Computed values

In2AlPAs2 (P-3m1)
functional: RPA@r2SCAN
formation energy: -0.15 eV atom⁻¹

barium bismuth oxide (Ba$_2$Bi$_2$O$_5$) (P2$_1$/c)
functional: r2SCAN
formation energy: -2.13 eV atom⁻¹

Mg$_3$RuPd$_2$Pb$_3$ intermetallic (P$\bar{6}$2m)
functional: PBEsol
formation energy: -0.21 eV atom⁻¹

Sr$_2$Pt$_3$LiSn$_4$ intermetallic (P$\bar{4}$m2)
functional: PBEsol
formation energy: -0.75 eV atom⁻¹

Ba$_5$MgTe$_5$S (Cm)
functional: AM05
remark: doubtful: it includes the strain energy of another functional's geometry
formation energy: -1.70 eV atom⁻¹

Mo$_3$Si$_5$C$_8$ (P3m1)
functional: PBEsol
formation energy: 0.16 eV atom⁻¹

Pt$_4$Ag$_3$ intermetallic (R3)
functional: LDA
remark: doubtful: it includes the strain energy of another functional's geometry
formation energy: 0.04 eV atom⁻¹

scandium copper carbide (Sc$_2$CuC$_2$) (C2/m)
functional: AM05
remark: doubtful: it includes the strain energy of another functional's geometry
formation energy: -0.15 eV atom⁻¹

magnesium niobium boride (MgNb$_2$B$_6$) (P6/mmm)
functional: AM05
remark: doubtful: it includes the strain energy of another functional's geometry
formation energy: -0.63 eV atom⁻¹

zirconium titanium carbide (Zr$_2$Ti$_2$C$_3$) (C2/m)
functional: PET-OMAD-S (machine-learned potential)
formation energy: -0.88 eV atom⁻¹

MgIr$_2$Ga$_2$ intermetallic (P4/mbm)
functional: PBEsol
formation energy: -0.46 eV atom⁻¹

BaSi4O9 (C2)
functional: HSE06
formation energy: -2.92 eV atom⁻¹